Calculated properties

When Cr1 O5 Si2 (space group C2/m) is calculated with r2SCAN linear response, Monte Carlo, the antiferromagnetic ordering temperature T_N from linear-response exchange parameters is 154 K.

We ran r2SCAN linear response, Monte Carlo on Cr1 O3 W1 (space group R-3) and found that its antiferromagnetic ordering temperature T_N from linear-response exchange parameters is 704 K.

When copper ferrite (space group Imma) (transition: Néel) is calculated with r2SCAN linear response, Monte Carlo, the antiferromagnetic ordering temperature T_N from linear-response exchange parameters is 720 K.

When Cu2 Nd2 O6 Sr1 (space group I4/mmm) is calculated with r2SCAN linear response, Monte Carlo, the antiferromagnetic ordering temperature T_N from linear-response exchange parameters is 290 K.